Magnesium-site zinc (ZnMg) in magnesium aluminate (MgAl2O4) (Cmcm) (1 out of 6) was studied in DFT (LDA), where its theoretical widest gap near the Fermi level equals 4.716 eV and its theoretical gap between filled and empty levels equals 4.716 eV.